{"formula": "θ-aluminium oxide", "case": "(N_O–H_i) defect complex, charge 0, at a 3-fold site of O, Cs symmetry, local vibrational mode: the 2nd highest of 2, a bend or wag of H across its bond to N", "xc": "RPBE at r2SCAN's lattice", "remark": "may lie within the host's longitudinal optical band", "harmonic frequency [cm^-1]": 1000}
{"formula": "2H-aluminium nitride", "case": "point defect C_Al, charge 0, Cs symmetry, local vibrational mode: the 2nd highest of 3", "xc": "RPBE at r2SCAN's lattice", "harmonic frequency [cm^-1]": 973}